Computed values

## stepped Rh(211) with one Rh atom at a depth of 2.2 Å replaced by F
BEEF-vdW on rescaled rev-vdW-DF2 geometries results
remark: the same calculation in rev-vdW-DF2 missed its lab check on pure metals
E_f(F_Rh) vs. HF(g) − 0.5 H₂(g) and solid Rh: 3.19 eV
energy of segregation from the corresponding site 4.5 Å deep to this site (negative if favorable): -0.30 eV

## Mo₃Si(110) slab with one O atom substituted at the Mo site 2.4 Å below its Si-terminated surface, O moves off-site on relaxation
RPBE on rescaled rev-vdW-DF2 geometries results
remark: the same calculation in rev-vdW-DF2 missed its lab check on pure metals
ΔE for host + H₂O(g) → host with O replacing one Mo + H₂(g) + Mo(s): 2.98 eV
energy of segregation from the corresponding site 4.1 Å deep to this site (negative if favorable): -0.21 eV